Simulation summary

compound	space group	case	functional	electron affinity χ [eV]
(100)-oriented InGa3Al2N6 surface	C2, no. 5	4.8 Å film	HSE06	3.9